Simulation summary

ligand-exchange pathway from W(CH<sub>3</sub>)<sub>3</sub>F<sub>3</sub> + Al(CH<sub>3</sub>)<sub>3</sub> to W(CH<sub>3</sub>)<sub>4</sub>F<sub>2</sub> + Al(CH<sub>3</sub>)<sub>2</sub>F in the gas phase; ωB97X-D3(BJ); W–C internuclear separation for the new bond in the first-listed product: 2.14 angstrom; Mayer bond order between the newly bonded W and C atoms in the first product: 1.07; partial atomic charge (Hirshfeld) on W in product 1: 0.74 e; length of the newly formed Al–F bond in the second product: 1.67 angstrom; Al–F Mayer bond order in the second product (new bond): 1.06; Hirshfeld partial charge q(Al) in the second product: 0.65 e